* Sc$_{2}$TiInN (space group P4/mmm, No. 123): r²SCAN (remark: doubtful: the cell and its end members may not have kept one structure) formation energy referenced to the Pm$\bar{3}$m phases of Ti$_{3}$InN and Sc$_{3}$InN 30.67 meV per atom